First-principles data

## initially bare Ag(111), after adsorbing 3.5 I per nm², 0.86 nm² cell
r²SCAN+rVV10 results
remark: from a provisional projection
baseline mean ICOHP per surviving Ag–Ag back bond, prior to modification, surface Ag that goes on to bond 1 added I: -0.62 eV
mean ICOHP per intact Ag–Ag back bond in the modified surface, surface Ag carrying 1 added I: -0.60 eV